Q: What does r²SCAN+rVV10 give for CsMn2AsPo (space group No. 63)?
A: The net moment is 0.00 μB per atom.

Task: estimate the r²SCAN+rVV10 result for hauerite (manganese disulfide).
Answer: net moment 0.00 μB per atom

Task: estimate the r²SCAN result for Nb4H5 (space group No. 215).
Answer: net moment 0.00 μB per atom

Task: estimate the r²SCAN+U result for AgFeBr4 (space group No. 112).
Answer: net moment 0.00 μB per atom

Q: What does r²SCAN+rVV10 give for Fe2Ga5Cl9 (space group No. 107)?
A: The net moment is 0.00 μB per atom.

Task: estimate the r²SCAN result for Mn2TiGe (space group No. 225).
Answer: net moment 1.20 μB per atom

Task: estimate the r²SCAN+rVV10 result for KCrBr3 (space group No. 2).
Answer: net moment 0.00 μB per atom

Task: estimate the r²SCAN result for Li2YbSn (space group Fm-3m).
Answer: net moment 0.00 μB per atom

Task: estimate the r²SCAN result for BiSbS2Cl2 (space group No. 26).
Answer: net moment 0.00 μB per atom

Q: What does r²SCAN+rVV10 give for Ta3S2 (space group No. 39)?
A: The net moment is 0.00 μB per atom.

Task: estimate the HSE result for LaInTe2 (space group No. 109).
Answer: net moment 0.00 μB per atom

Task: estimate the r²SCAN result for Li3Al2CrO6 (space group C2/m).
Answer: net moment 0.00 μB per atom

Task: estimate the GGA-PBE result for beta-Ca3Al2N4.
Answer: net moment 0.00 μB per atom

Q: What does HSEsol give for KTlS2 (space group No. 140)?
A: The net moment is 0.00 μB per atom.

Q: What does r²SCAN give for CrPuS3 (space group No. 62)?
A: The net moment is 0.00 μB per atom.

In the lab, NiMnF6 (R-3) shows a saturation moment per atom of 0.569 μB (LiSbF6 type, 4.2 K, magnetization vs 1/H).
Task: estimate the GGA-PBE result for NiMnF6 (space group R-3).
Answer: net moment 0.00 μB per atom

Q: What does r²SCAN+D4 give for C2N2SeS2 (space group No. 62)?
A: The net moment is 0.00 μB per atom.

Q: What does r²SCAN give for ordered Cs0.5Rb0.5Si (space group No. 15)?
A: The net moment is 0.00 μB per atom.

Task: estimate the r²SCAN result for Mg3CrN4 (space group No. 31).
Answer: net moment 0.00 μB per atom

Task: estimate the r²SCAN result for RbCaYF6 (space group No. 216).
Answer: net moment 0.00 μB per atom

Q: What does r²SCAN give for K4O(CO3) (space group C2/m)?
A: The net moment is 0.00 μB per atom.

Task: estimate the GGA-PBE result for UTcRuGa (space group No. 216).
Answer: net moment 0.17 μB per atom

Task: estimate the r²SCAN result for Y2Ir3Si5 (space group No. 36).
Answer: net moment 0.00 μB per atom

Task: estimate the GGA-PBE result for Pb4O(PO4)2 (space group No. 5).
Answer: net moment 0.00 μB per atom

Task: estimate the r²SCAN result for TlMnFeS3 (space group Ama2).
Answer: net moment 0.00 μB per atom

Task: estimate the r²SCAN result for BaBr2·2H2O (space group C2/c).
Answer: net moment 0.00 μB per atom

Q: What does r²SCAN0 give for HeCs2SiF6 (space group No. 164)?
A: The net moment is 0.00 μB per atom.

Q: What does r²SCAN+rVV10 give for Na2CuGaP2 (space group Ibam)?
A: The net moment is 0.00 μB per atom.

Q: What does GGA-PBE give for Hf5NiAu4 (space group No. 85)?
A: The net moment is 0.00 μB per atom.

Task: estimate the r²SCAN+U+rVV10 result for Cr2VO6 (space group No. 4).
Answer: net moment 0.56 μB per atom

Q: What does r²SCAN give for LiRuMoO6 (space group No. 146)?
A: The net moment is 0.00 μB per atom.

Q: What does r²SCAN give for HfTaGe (space group No. 129)?
A: The net moment is 0.00 μB per atom.